* KMgIrCl6 in P-31c: r2SCAN+rVV10 me* (∥ ab) 11 m_e, electron effective mass along [001] 39 m_e
* MgMn3Rh4 in Pmmm: r2SCAN d ln M/d ln V 0.46, bulk modulus −V(∂P/∂V) 163 GPa
* YMgRh in P-62m: r2SCAN unscreened free-carrier plasma energy ħω_p 3.41 eV, unscreened plasma energy (minimum over polarisation directions) 3.35 eV, energy of the lowest-lying plasmon 11.74 eV, plasmonic figure of merit −ε′/ε″ at 633 nm 0.20, percentage of solar radiation absorbed by an opaque slab 38 %, visible light transmission (VLT) through a 10 nm film 23 %
* CsPuO4 in P21/c: r2SCAN+U net spin moment 0.00 Bohr magnetons per atom